DFT results

We ran r²SCAN+rVV10 on rescaled rev-vdW-DF2 geometries on F migration toward the interior of rhodium at its stepped (211) surface (5.6 fluorine adatoms per square nanometer (4 per cell), all left on the surface but the most weakly bound, which moves from its best buried site no deeper than 2.15 Å to its best site 2.15 to 4.3 Å deep) (remark: not checked against measurements; the slab may have a lower magnetic state; metastable, as a structure with a displaced host atom lies lower; the saddle leads to a state with a displaced host atom; not the effective barrier, as the route passes a lower minimum that would trap the atom) and found that its transition-state energy relative to the initial state, excluding zero-point energy is 0.68 eV.
When inward diffusive transport of B at the mixed Ni–Si termination of NiSi(111) (cell axes with b < a < c, 1.3 B/nm², from the most stable site within the top 2.15 Å to the most stable site 2.15–4.3 Å below the surface) is calculated with RPBE on rescaled rev-vdW-DF2 geometries (remark: not checked against measurements; the saddle leads to a state with a displaced host atom; not the effective barrier, as the route passes a lower minimum that would trap the atom), the transition-state energy relative to the initial state, excluding zero-point energy is 1.11 eV.